Computed values

Task: estimate the HISS result for As on Ga's site with added H near the interface of Al2O3 on cation-terminated In0.5Ga0.5As(001) (0.6 Å from interface 1 into the In0.5Ga0.5As, whose upper (001) face is cation-terminated and abuts Al2O3) (remark: one site in one model; one charge is only metastable; the passivant doesn't stay bonded at the defect; the same calculation in HSE06 missed its lab check).
Answer: Et − Ev (0/-1), In0.5Ga0.5As 1.25 eV

Task: estimate the TASK result for an In vacancy near the interface of pseudomorphic In0.5Ga0.5As on InP(001) (2.2 Å into the In0.5Ga0.5As from interface 1, at a site bonded to 4 As) (remark: one site in one model; one charge is only metastable; the defect moves or rebonds away from this site; the same calculation in HSE06 missed its lab check).
Answer: Et − Ev (+3/+2), In0.5Ga0.5As -0.04 eV, Et − Ev (+3/+1), In0.5Ga0.5As -0.31 eV and Et − Ev (+2/+1), In0.5Ga0.5As -0.57 eV